First-principles data

Calculations on Be on Ga's site next to Si on Ga's site in beta-Ga2O3 in C2/m (charge +1, spin 1/2, on the Ga site with 4 O at a mean 1.84 Å and the Ga site with 4 O at a mean 1.84 Å, about Cs symmetry, nucleus: Ga with 4 O at 1.83 to 1.87 Å, 3.37 Å from the atom with the most spin, mean of 2 alike) with PBEsol on HSE06 geometries (remark: the isotropic part lacks core polarization) yield an isotropic ⁶⁹Ga hyperfine coupling a of -10.1 MHz and an axial ⁶⁹Ga hyperfine coupling b (A∥ = a + 2b) of 0.30 MHz.
With PBEsol on HSE06 geometries, we obtain for a pair made of the nitrogen vacancy and a substitutional indium impurity at the gallium site in α-GaN (charge 0, spin 1/2, about Cs symmetry, nucleus: Ga with 4 N at 1.93 to 1.95 Å, 3.14 Å from the atom with the most spin) (remark: the isotropic part lacks core polarization) an isotropic ⁶⁹Ga hyperfine coupling a of 87.6 MHz and an axial ⁶⁹Ga hyperfine coupling b (A∥ = a + 2b) of 4.88 MHz.